Calculated properties

Crystal & Symmetry & Case & Method & Work function [eV] & measured \\
\hline
Rh3Cd2Sn & Cmmm & (100) surface & r2SCAN & 4.55 & - \\
orthorhombic InHo2Se(101) slab & Cmcm & - & r2SCAN & 3.52 & - \\
orthorhombic Rh3Sr2As3(015) slab & Immm & - & r2SCAN & 3.79 & - \\
tetragonal Cu2ThGe2(116) slab & I4/mmm & - & PBEsol & 3.93 & - \\
PdTlAs & P4/nmm & (001) surface & r2SCAN & 3.49 & - \\
cubic Cu3Ge(211) slab & Pm-3m & - & r2SCAN & 4.65 & Cu3Ge (Pmmn): work function = 4.47 eV (epitaxial film on sapphire, average value, Kelvin probe force microscopy) \\
Ti4Ta2Nb5 & P-1 & (1-33) surface & r2SCAN & 3.51 & - \\
Y4Sb3Se & R-3m & (01-15) surface & r2SCAN & 3.61 & - \\
tetragonal RhCrTi2(102) slab & P4/mmm & - & r2SCAN & 4.40 & - \\
GdPdAl & Pnma & (101) surface & r2SCAN & 2.94 & - \\
monoclinic Cu2Te3(110) slab & C2/m & - & optB86b-vdW & 4.77 & - \\
orthorhombic Pt2YGe(301) slab & Pnma & - & r²SCAN+rVV10 & 3.81 & - \\
orthorhombic GaFe2YC(100) slab & Cmcm & - & r2SCAN & 3.88 & - \\
orthorhombic Bi3Au2Na3(041) slab & Cmcm & - & r2SCAN & 3.22 & - \\
hexagonal Al2Th(10-12) slab & P6/mmm & - & r2SCAN & 3.55 & - \\
orthorhombic IrMgSi(001) slab & Pnma & - & r2SCAN & 3.80 & - \\
tetragonal SnEr2Te(100) slab & I4_1/amd & - & r²SCAN+rVV10 & 3.99 & - \\
Ta4Nb4Mo & I4/mmm & (110) surface & r2SCAN & 4.69 & - \\
Hf5C4O & I4/m & (310) surface & r2SCAN & 2.98 & - \\
tetragonal AgPd2Mg(100) slab & I4/mmm & - & r2SCAN & 4.35 & - \\
hexagonal CoMoP2(10-10) slab & P6_3/mmc & without spin polarization & PBEsol & 4.96 & - \\
cubic Tc2NbZr(211) slab & Fm-3m & - & r2SCAN & 3.76 & - \\
trigonal AlWSi(11-21) slab & P3_212 & - & LDA & 4.73 & - \\
RbCuTe2 & P4/nmm & (103) surface & r²SCAN+rVV10 & 4.25 & - \\
Mn5FeCo6 & Cmmm & (132) surface & r2SCAN & 4.50 & - \\
L12 Pd3Sn & Pm-3m & (221) surface & LDA & 4.88 & - \\
monoclinic NbTi5C3(010) slab & C2/m & - & r2SCAN & 3.46 & - \\
Heusler SnCuRh2(331) slab & - & - & r2SCAN & 4.60 & - \\
hexagonal Hg3Li(30-31) slab & P6_3/mmc & - & PBEsol & 4.07 & - \\
orthorhombic Al2Mn3Ge(100) slab & Cmmm & - & r2SCAN & 4.45 & - \\
monoclinic Zr6ON5(10-1) slab & C2/m & - & r2SCAN & 2.07 & - \\
B2 PtSc(110) slab & - & - & r²SCAN+rVV10 & 3.74 & - \\